[r2SCAN+U] Ba4Co6F19 (C2): shear modulus μ = 28.7 GPa, elastic modulus (E) = 75.1 GPa, ν = 0.31, density = 5.00 g/cm3, inverse volume compressibility = 65.2 GPa, AU = 0.06
[r2SCAN] AlNi4Ge3 (Cm, #8): shear modulus μ = 71.7 GPa, elastic modulus (E) = 187 GPa, ν = 0.30, density = 7.57 g/cm3, inverse volume compressibility = 154 GPa, AU = 0.32
[r2SCAN] BiHfSc (I4/mmm, #139): shear modulus μ = 37.0 GPa, elastic modulus (E) = 97.0 GPa, ν = 0.31, density = 10 g/cm3, inverse volume compressibility = 84.3 GPa, AU = 0.62
[r2SCAN] HfInSr2O6 (P21/c, #14): shear modulus μ = 58.7 GPa, elastic modulus (E) = 154 GPa, ν = 0.31, density = 6.74 g/cm3, inverse volume compressibility = 137 GPa, AU = 0.14
[r2SCAN] ZnPt3Ca3 (Cmcm, #63): shear modulus μ = 32.0 GPa, elastic modulus (E) = 84.4 GPa, ν = 0.32, density = 8.44 g/cm3, inverse volume compressibility = 78.3 GPa, AU = 0.13
[r2SCAN] CuMg3Y3Ge2 (P-62m, #189): shear modulus μ = 53.6 GPa, elastic modulus (E) = 129 GPa, ν = 0.20, density = 4.71 g/cm3, inverse volume compressibility = 72.0 GPa, AU = 0.57
[r2SCAN] In8NiSc2 (P4/mmm, #123): shear modulus μ = 27.2 GPa, elastic modulus (E) = 72.5 GPa, ν = 0.33, density = 7.43 g/cm3, inverse volume compressibility = 71.6 GPa, AU = 0.35
[r2SCAN] Ir3Nb (P63/mmc, #194): shear modulus μ = 200 GPa, elastic modulus (E) = 502 GPa, ν = 0.25, density = 18.8 g/cm3, inverse volume compressibility = 338 GPa, AU = 0.09 [experimental value: Ir3Nb (L12, Pm-3m): density = 18.8 g/cm³]
[r2SCAN] MoTiAs4 (Cm, #8): shear modulus μ = 95.5 GPa, elastic modulus (E) = 229 GPa, ν = 0.20, density = 7.11 g/cm3, inverse volume compressibility = 127 GPa, AU = 0.24
[r2SCAN] lithium beryllium silicate (Li2BeSiO4) (C2221, #20): shear modulus μ = 69.8 GPa, elastic modulus (E) = 174 GPa, ν = 0.25, density = 2.65 g/cm3, inverse volume compressibility = 114 GPa, AU = 0.37 [experimental value: Li2BeSiO4 (liberite, Pc): density = 2.69 g/cm³ (from X-ray cell)]
[r2SCAN] NiNb2Ge (P21/m, #11): shear modulus μ = 86.0 GPa, elastic modulus (E) = 225 GPa, ν = 0.31, density = 8.48 g/cm3, inverse volume compressibility = 192 GPa, AU = 0.83
[r2SCAN] Mo5WTa6 (Immm, #71): shear modulus μ = 78.4 GPa, elastic modulus (E) = 212 GPa, ν = 0.35, density = 14.6 g/cm3, inverse volume compressibility = 244 GPa, AU = 0.40
[r2SCAN+rVV10] GaGeAsS (P3m1, #156): shear modulus μ = 22.3 GPa, elastic modulus (E) = 54.9 GPa, ν = 0.23, density = 4.49 g/cm3, inverse volume compressibility = 24.9 GPa, AU = 4.9
[r2SCAN+rVV10] ScY3La2Te6 (C2/m, #12): shear modulus μ = 25.2 GPa, elastic modulus (E) = 67.0 GPa, ν = 0.33, density = 6.27 g/cm3, inverse volume compressibility = 65.4 GPa, AU = 5.8
[r2SCAN] Pt2Ni3Y (P6/mmm, #191): shear modulus μ = 76.3 GPa, elastic modulus (E) = 200 GPa, ν = 0.31, density = 11.8 g/cm3, inverse volume compressibility = 175 GPa, AU = 0.22
[r2SCAN] IrBa (P63/mmc, #194): shear modulus μ = 21.2 GPa, elastic modulus (E) = 57.2 GPa, ν = 0.35, density = 9.03 g/cm3, inverse volume compressibility = 57.1 GPa, AU = 4.0
[r2SCAN] RhHfLa (P4/nmm, #129): shear modulus μ = 20.7 GPa, elastic modulus (E) = 57.7 GPa, ν = 0.39, density = 9.58 g/cm3, inverse volume compressibility = 90.5 GPa, AU = 1.4
[r2SCAN] Th2Ge (I4/mcm, #140): shear modulus μ = 43.4 GPa, elastic modulus (E) = 111 GPa, ν = 0.28, density = 10.6 g/cm3, inverse volume compressibility = 82.6 GPa, AU = 0.28
[r2SCAN] Pt2Pd9Rh (P4/mmm, #123): shear modulus μ = 65.4 GPa, elastic modulus (E) = 177 GPa, ν = 0.35, density = 13.4 g/cm3, inverse volume compressibility = 199 GPa, AU = 0.97
[r2SCAN] Mo6WTa5 (Immm, #71): shear modulus μ = 95.1 GPa, elastic modulus (E) = 253 GPa, ν = 0.33, density = 14 g/cm3, inverse volume compressibility = 252 GPa, AU = 0.37
[r2SCAN] Mg2Ni2Zn (Immm): shear modulus μ = 38.7 GPa, elastic modulus (E) = 102 GPa, ν = 0.32, density = 5.17 g/cm3, inverse volume compressibility = 90.9 GPa, AU = 0.43
[r2SCAN] HfYF7 (P21, #4): shear modulus μ = 32.7 GPa, elastic modulus (E) = 81.7 GPa, ν = 0.25, density = 4.81 g/cm3, inverse volume compressibility = 52.0 GPa, AU = 3.1
[r2SCAN] AlCu6Y12 (Im-3, #204): shear modulus μ = 29.8 GPa, elastic modulus (E) = 76.4 GPa, ν = 0.28, density = 5.12 g/cm3, inverse volume compressibility = 58.5 GPa, AU = 0.03
[r2SCAN] Ba2Ir2Sn (C2/c): shear modulus μ = 28.3 GPa, elastic modulus (E) = 74.4 GPa, ν = 0.32, density = 9.55 g/cm3, inverse volume compressibility = 66.0 GPa, AU = 0.28